First-principles data

CH<sub>3</sub>-functionalized a-SiO<sub>2</sub> with 4.1 Si-CH<sub>3</sub> sites per nm², surface C atom (bonded to 4 H; 2.3 Å below the adsorbate-free surface's top heavy atom) beside reacted atomic H (turned into CH4 (with CH3 from the slab, with no bond to the surface)), coverage 0.69 per nm²
functional: r2SCAN ΔSCF on r2SCAN+rVV10 geometries
remark: its lab check passed, but had no case like this; one small patch, and a learned potential made the glass; other products may be lower
C 1s core ionization energy (relative to the vacuum level of the surface with no adsorbate, calibrated using one experimental peak): 289.04 eV

gaseous cyclo[CH(CH3)CH2CH2CH2CH2CH2], 10 Pa in 100 Pa of N2
functional: unimolecular rate theory on ωB97M-V//PBE0-D3(BJ)
remark: this method missed its lab check on main-group rates; faster routes may be missing
log10 of an upper bound on the total one-step unimolecular decomposition rate in s⁻¹ at 100 °C: -32.9
log10 of an upper bound on the total one-step unimolecular decomposition rate in s⁻¹ at 200 °C: -21.9
log10 of an upper bound on the total one-step unimolecular decomposition rate in s⁻¹ at 300 °C: -14.6
log10 of an upper bound on the total one-step unimolecular decomposition rate in s⁻¹ at 400 °C: -9.6
temperature where the upper bound to the summed rate of one-step unimolecular decomposition pathways equals 0.01 s⁻¹: 640 °C

Al<sub>2</sub>O<sub>3</sub> in non-crystalline form, reaction Al-O + HF → Al-F + H-O of one molecule with one Al-O bond, at one 1.79 Å bond picked as typical, with the attacked Al bonded to 4 O, and the leaving O to 3 Al at angles of 125° and 134° to the bond
functional: r2SCAN+rVV10
remark: a learned potential made the glass; other bonds change too; the molecule falls apart with no barrier; the attacked bond doesn't fully break
ZPE(products) − ZPE(free reactant molecule) − ZPE(empty glass): 0.13 eV

MoAl<sub>3</sub> (C2/m)
functional: optB88-vdW//rev-vdW-DF2
ΔE<sub>f</sub>: -0.3 eV per atom

the gas-phase reaction Ir(iPr-amd)(CO)2 + H2 → IrH(CO)2 + HiPr-amd, iPr-amd: N,N'-diisopropylacetamidinato
functional: transition-state theory on PBE0-D3(BJ)
remark: not checked against measurements; the saddle lies below the separated products; oxidative addition wasn't searched
base-10 logarithm of the per-molecule reaction rate in s⁻¹ at 200 °C and p(co-reactant) = 100 Pa: -8.8
base-10 logarithm of the per-molecule reaction rate in s⁻¹ at 300 °C and p(co-reactant) = 100 Pa: -5.4
base-10 logarithm of the per-molecule reaction rate in s⁻¹ at 400 °C and p(co-reactant) = 100 Pa: -3.8

amorphous In-Ga-Zn oxide (In:Ga:Zn = 1:1:4), O atom (bonded to 3 In and 1 Zn at 2.01 to 2.21 Å), defect-free, quenched sample 4
functional: r2SCAN with semicore states
remark: such values missed their lab check; a learned potential made the glass
¹⁷O QCC (C_Q): 1.66 MHz

Co(CO)3(NO) adsorbed on Si(100)-(2×1), with one H on each dimer atom, coverage 0.85 per nm², reacted: 1 of its O on 1 Si, its N on 1 Si, inserted into a surface bond, and in the surface 1 Si-Si bond opened
functional: r2SCAN+rVV10
remark: not checked against measurements; other products may be lower
adsorption energy with surface reaction, referenced to the gas-phase molecule (exothermic negative): -0.54 eV

a-InGaZnO (In:Ga:Zn = 3:1:2), Zn atom (bonded to 4 O at 1.87 to 2.01 Å), defect-free, quenched sample 5
functional: r2SCAN with semicore states
remark: such values missed their lab check; a learned potential made the glass
C_Q (e²qQ/h) of ⁶⁷Zn: -14.0 MHz

the gas-phase reaction Ru(C2H5)Cp(CO)2 + C6H5OH → Ru(OC6H5)(C2H5)(CO)2 + CpH, second reactant: a molecular model of a phenolic hydroxyl; surface modeled: an oxidised carbon mask, or a resist
functional: ωB97X-D3(BJ)
remark: the new group bends back onto the metal, which a surface may not allow
new Ru–O bond length in the first product: 2.06 angstrom
MBO of the newly formed Ru–O bond in product 1: 0.50
Hirshfeld charge q(Ru) in the first product: 0.38 e

Si(CH<sub>3</sub>)<sub>3</sub>(OH) on the (0001) surface of ruthenium
functional: detailed balance with unit sticking on optB88-vdW//rev-vdW-DF2
remark: the same calculation in rev-vdW-DF2 missed its lab check on binding energies
log₁₀ of the desorption rate coefficient in s⁻¹ at 200 °C: 6.6
log₁₀ of the desorption rate coefficient in s⁻¹ at 300 °C: 8.3
log₁₀ of the desorption rate coefficient in s⁻¹ at 400 °C: 9.4

gaseous SnH2(NCMe)⁺, doublet, cation of: (acetonitrile)dihydridotin
functional: ωB97X-D3(BJ)
Sn–H distance (center to ligand): 1.701 angstrom
r(Sn-N): 2.192 angstrom
H–Sn–H angle: 119 degrees
angle subtended at Sn by H and N: 97 degrees

Ca-Zr co-doped wurtzite GaN with 25% Ca and 25% Zr on the cation sites, stress-free, one quasi-random Ga24Ca12Zr12N48 cell, uniform polarization reversal through the layered hexagonal structure
functional: r2SCAN+rVV10
remark: this method missed its lab check; real films switch at far lower fields
forward-switching intrinsic E<sub>c</sub>, from the steepest gradient of the energy–polarization path: 11.6 MV/cm
intrinsic coercive field from max. dE/dP along the path, backward switching: 13.2 MV/cm

pyridine adsorbed on hydroxylated bixbyite In2O3(111), with 3.4 bridging OH per nm², coverage 0.56 per nm², intact
functional: HSE06-D3//r2SCAN+rVV10
remark: not checked against measurements
adsorption energy (negative if bound): -1.17 eV

hydroxylated m-ZrO<sub>2</sub>(001) slab with 7.5 bridge-bonded OH per nm² of surface, surface Zr atom (bonded to 6 O, and to O of the adsorbate; 1.1 Å below the adsorbate-free surface's top heavy atom) beside the adsorbed product of the step O-H* + MoO2Cl2 → O-MoO2Cl* + HCl, coverage 0.93 per nm²
functional: HSE06 ΔSCF on r2SCAN+rVV10 geometries
remark: its lab check passed, but had no case like this; the product may have lower forms; less sure for a transition metal in a compound
binding energy offset of the zirconium 3d5/2 photoemission peak from the substrate's own peak: -0.12 eV

reaction SiHBr2* → SiBr2* + H* on Si-terminated ZrSi2(021) (axes c < a < b)
functional: rev-vdW-DF2
remark: this method missed its lab check
E<sub>a</sub> from the adsorbed reactant: 0.32 eV

a-InGaZnO<sub>4</sub> surface with an areal OH density of 6.9 × 10¹⁴ cm⁻², reaction O-H* + AlMe2(OiPr) → O-AlMe(OiPr)* + CH4 (first ligand exchange), 1.16 nm² cell
functional: RPBE//r2SCAN+rVV10
remark: r2SCAN+rVV10 missed its lab check on barriers; one patch of a glass that a learned potential made; the saddle covers only part of the step
E<sub>act</sub> (adsorbed reactants → TS): 0.73 eV
E<sub>TS</sub> relative to the separated reactants: -0.51 eV
back-reaction barrier from the surface-bound products: 1.85 eV